First-principles data

When WC (P-6m2) (WC-type structure, in compression along [10-10], other stresses relaxed) is calculated with DFT-r2SCAN (remark: past the first instability in r2SCAN), the shortest W-C distance (among the unstrained crystal's neighbours, at the highest stress) is 2.09 Å and the longest W-C distance (among the unstrained crystal's neighbours, at the highest stress) is 2.23 Å.